DFT results

freestanding (-101)-oriented monoclinic Hf0.5Zr0.5O2 (P21/c) thin film with a thickness of 8 cation layers, Hf and Zr on alternating planes, each surface covered with 1 NH3 per 35 Å² cell
functional: r2SCAN+rVV10
remark: not checked against measurements
surface relaxation of the metal-layer spacing d_2,3 compared with the bulk crystal (first layer outermost, mean of both surfaces): -0.8 %
surface relaxation of the metal-layer spacing d_3,4 compared with the bulk crystal (first layer outermost, mean of both surfaces): 0.9 %